Calculated properties

hybrid DFT (HSE06) run on 2H-MoTe2 [P63/mmc], Cd on Mo's site (remark: this charge state isn't settled) finished: nearest-neighbour distance d_NN of Cd (neighbour: Te), charge -2 = 2.85 Å, displacement of Cd from the lattice site in charge state -2 = 0.20 Å, nearest-neighbour distance d_NN of Cd (neighbour: Te), charge -3 = 2.85 Å, displacement of Cd from the lattice site in charge state -3 = 0.17 Å